Computed values

SrPbTi2O6 (No. 123) (under biaxial strain of -3% in the (001) plane) was studied in MACE-MPA-0 (machine-learned potential), where its E_strain equals 25.25 meV atom⁻¹ and its mean in-plane normal stress in the tension-positive convention equals -11.57 GPa. Within optB88-vdW, monoclinic GaAlO3 (No. 12) (remark: doubtful: it includes the strain energy of another functional's geometry) is found to have an E_f of -2.72 eV per atom. Within DFT (PBEsol), bismuth manganite (No. 146) (remark: not the ground state) is found to have a volume per atom of 11.9 Å3/atom. Within r2SCAN meta-GGA, Bi2RuAlO6 (Fm-3m) (at 8 GPa) (remark: doubtful) is found to have a highest spin moment of any atom of 0.849 μ_B.